{"compound": "Sr2MnAs2", "space_group": "Cmc21", "method": "hybrid DFT (HSE06)", "calculated least direct gap [eV]": 1.88}
{"compound": "CsAgInBr6", "space_group": "C2", "method": "hybrid DFT (HSE06)", "calculated least direct gap [eV]": 1.28}
{"compound": "PrBiO2Cl2", "space_group": "P4mm", "method": "hybrid DFT (HSE06)", "remark": "4f levels left out", "calculated least direct gap [eV]": 3.87}
{"compound": "SmSI", "space_group": "R-3m", "method": "hybrid DFT (HSE06)", "remark": "4f levels left out", "calculated least direct gap [eV]": 3.61, "calculated band gap with spin-orbit coupling [eV]": 3.18, "calculated least direct gap with spin-orbit coupling [eV]": 3.50}